gaseous Se(NEt2)(OH), name: (diethylamido)(hydroxo)selenium by ωB97M-V//ωB97X-D3(BJ) -> Se 4p share of the orbital emptied by vertical ionization 79 %, O 2p share of the orbital emptied by vertical ionization 7 %, N 2p share of the orbital emptied by vertical ionization 7 %, root-mean-square radius of the orbital emptied by vertical ionization 1.6 Å